{"formula": "gaseous Sn(vinyl)2", "case": "name: divinyltin", "xc": "ωB97M-V//ωB97X-D3(BJ)", "Sn 5p component of the MO emptied upon vertical ionization [%]": 45, "Sn 5s component of the MO emptied upon vertical ionization [%]": 23, "C 2p component of the MO emptied upon vertical ionization [%]": 20, "H 1s component of the MO emptied upon vertical ionization [%]": 7, "root-mean-square orbital radius r_rms of the electron removed by vertical ionization [Å]": 1.9}
{"formula": "gaseous Sn(iPr)", "case": "name: isopropyltin", "xc": "ωB97M-V//ωB97X-D3(BJ)", "Sn 5p component of the MO emptied upon vertical ionization [%]": 96, "root-mean-square orbital radius r_rms of the electron removed by vertical ionization [Å]": 1.9}